Computed values

* TaVC₂ (P4/mmm): DFT-r2SCAN elastic stiffness constant C13 140.7 GPa, elastic stiffness constant C33 686.5 GPa, elastic stiffness constant C44 193.4 GPa
* Ti₂Si₃C₅ (R3m): DFT-PBE elastic stiffness constant C13 97.21 GPa, elastic stiffness constant C33 351.9 GPa, elastic stiffness constant C44 45.49 GPa, νH 0.301, longitudinal acoustic velocity (polycrystalline average) 9.307 km/s, S-wave velocity of the polycrystalline material 4.963 km/s
* Sc3In2N5 (I4/mmm): r2SCAN+D3(BJ) elastic stiffness constant C13 131.2 GPa, elastic stiffness constant C33 351.0 GPa, elastic stiffness constant C44 152.8 GPa, νH 0.225, longitudinal acoustic velocity (polycrystalline average) 7.996 km/s, S-wave velocity of the polycrystalline material 4.761 km/s
* Sn₃S₅Se (P3m1): PBE+D3(BJ) elastic stiffness constant C13 14.18 GPa, elastic stiffness constant C33 30.30 GPa, elastic stiffness constant C44 11.21 GPa, νH 0.237
* HfSnSi2O8 (I-4m2): DFT-PBE elastic stiffness constant C13 138.2 GPa, elastic stiffness constant C33 436.0 GPa, elastic stiffness constant C44 92.14 GPa, νH 0.295, longitudinal acoustic velocity (polycrystalline average) 7.320 km/s, S-wave velocity of the polycrystalline material 3.947 km/s
* SrCaO2 (R-3m): DFT (LDA) elastic stiffness constant C13 71.25 GPa, elastic stiffness constant C33 206.5 GPa, elastic stiffness constant C44 80.15 GPa, νH 0.239, longitudinal acoustic velocity (polycrystalline average) 6.844 km/s, S-wave velocity of the polycrystalline material 4.006 km/s
* Bi₂InGaO₆ (P6̄m2): DFT-PBE elastic stiffness constant C13 114.8 GPa, elastic stiffness constant C33 179.3 GPa, elastic stiffness constant C44 66.00 GPa
* InAlN₂ (P4̄m2): DFT-PBEsol elastic stiffness constant C13 136.4 GPa, elastic stiffness constant C33 222.5 GPa, elastic stiffness constant C44 110.0 GPa, νH 0.295, empirical-model Hv 11.90 GPa, longitudinal acoustic velocity (polycrystalline average) 7.013 km/s